1. 5-layer stack of WSe2 in AbA BcB CbC BaB AcA stacking, sites lettered from the bottom, anions in capitals: optB86b-vdW (remark: not checked against measurements) spacing between the facing atomic planes of layers 1 and 2 (from the bottom) 3.198 Å, spacing between the facing atomic planes of layers 2 and 3 (from the bottom) 3.188 Å, spacing between the facing atomic planes of layers 3 and 4 (from the bottom) 3.198 Å, spacing between the facing atomic planes of layers 4 and 5 (from the bottom) 3.198 Å
2. 5-layer WS$_2$ with AbA CaC AcA CbC BcB stacking, sites lettered from the bottom, anions in capitals: r2SCAN+rVV10 spacing between the facing atomic planes of layers 1 and 2 (from the bottom) 3.126 Å, spacing between the facing atomic planes of layers 2 and 3 (from the bottom) 3.126 Å, spacing between the facing atomic planes of layers 3 and 4 (from the bottom) 3.117 Å, spacing between the facing atomic planes of layers 4 and 5 (from the bottom) 3.134 Å
3. a 5-layer stack of MoS2 in AbA CaC AbA BaB AbA stacking, sites lettered from the bottom, anions in capitals: rev-vdW-DF2 (remark: not checked against measurements) spacing between the facing atomic planes of layers 1 and 2 (from the bottom) 3.018 Å, spacing between the facing atomic planes of layers 2 and 3 (from the bottom) 3.017 Å, spacing between the facing atomic planes of layers 3 and 4 (from the bottom) 3.040 Å, spacing between the facing atomic planes of layers 4 and 5 (from the bottom) 3.042 Å
4. a 5-layer stack of BN in Ab Bc Ab Ca Ab stacking, sites lettered from the bottom, anions in capitals: rev-vdW-DF2 (remark: not checked against measurements) spacing between the facing atomic planes of layers 1 and 2 (from the bottom) 3.272 Å, spacing between the facing atomic planes of layers 2 and 3 (from the bottom) 3.261 Å, spacing between the facing atomic planes of layers 3 and 4 (from the bottom) 3.259 Å, spacing between the facing atomic planes of layers 4 and 5 (from the bottom) 3.269 Å
5. 4-layer MoSe$_2$ with AbA BaB AbA BaB stacking, sites lettered from the bottom, anions in capitals: LDA (remark: not checked against measurements) spacing between the facing atomic planes of layers 1 and 2 (from the bottom) 3.049 Å, spacing between the facing atomic planes of layers 2 and 3 (from the bottom) 3.055 Å, spacing between the facing atomic planes of layers 3 and 4 (from the bottom) 3.049 Å
6. stack of MoS2, WS2 and WS2 (bottom to top) in AbA BaB CbC stacking, sites lettered from the bottom, anions in capitals, strained to a common lattice: r2SCAN+rVV10 (remark: not checked against measurements) spacing between the facing atomic planes of layers 1 and 2 (from the bottom) 3.127 Å, spacing between the facing atomic planes of layers 2 and 3 (from the bottom) 3.129 Å
7. 5-layer stack of H-MoTe2 in AbA BcB CaC AbA BcB stacking, sites lettered from the bottom, anions in capitals: rev-vdW-DF2 (remark: not checked against measurements) spacing between the facing atomic planes of layers 1 and 2 (from the bottom) 3.438 Å, spacing between the facing atomic planes of layers 2 and 3 (from the bottom) 3.440 Å, spacing between the facing atomic planes of layers 3 and 4 (from the bottom) 3.440 Å, spacing between the facing atomic planes of layers 4 and 5 (from the bottom) 3.439 Å
8. AbA CaC AcA-stacked WSe$_2$/MoSe$_2$/WSe$_2$ heterotrilayer (bottom layer first), sites lettered from the bottom, anions in capitals, strained to a common lattice: r2SCAN+rVV10 (remark: not checked against measurements) spacing between the facing atomic planes of layers 1 and 2 (from the bottom) 3.271 Å, spacing between the facing atomic planes of layers 2 and 3 (from the bottom) 3.261 Å
9. stack of α-In2Se3-type In2S3 (fourfold side down), α-In2Se3-type In2S3 (fourfold side down) and α-In2Se3-type In2S3 (fourfold side up) (bottom to top) in AbBcA BcCaB CbAaC stacking, sites lettered from the bottom, anions in capitals: rev-vdW-DF2 (remark: not checked against measurements; rough, as the gap is nearly or fully closed) spacing between the facing atomic planes of layers 1 and 2 (from the bottom) 2.876 Å, spacing between the facing atomic planes of layers 2 and 3 (from the bottom) 2.877 Å
10. stack of α-In2Se3 (fourfold side down), α-In2Se3 (fourfold side down) and α-In2Se3 (fourfold side up) (bottom to top) in AbBcA BaAcB AcBbA stacking, sites lettered from the bottom, anions in capitals: r2SCAN+rVV10 (remark: not checked against measurements; rough, as the gap is nearly or fully closed) spacing between the facing atomic planes of layers 1 and 2 (from the bottom) 3.107 Å, spacing between the facing atomic planes of layers 2 and 3 (from the bottom) 3.018 Å
11. AbbA BccB CaaC polytype of 3-layer GaSe, sites lettered from the bottom, anions in capitals: rev-vdW-DF2 (remark: not checked against measurements) spacing between the facing atomic planes of layers 1 and 2 (from the bottom) 3.217 Å, spacing between the facing atomic planes of layers 2 and 3 (from the bottom) 3.217 Å
12. a stack of α-In2Se3-type Ga2Se3 (fourfold side up), α-In2Se3-type Ga2Se3 (fourfold side up) and α-In2Se3-type Ga2Se3 (fourfold side down) (bottom to top) in AcBbA BaCcB CaAbC stacking, sites lettered from the bottom, anions in capitals: optB86b-vdW (remark: not checked against measurements; rough, as the gap is nearly or fully closed) spacing between the facing atomic planes of layers 1 and 2 (from the bottom) 3.210 Å, spacing between the facing atomic planes of layers 2 and 3 (from the bottom) 3.210 Å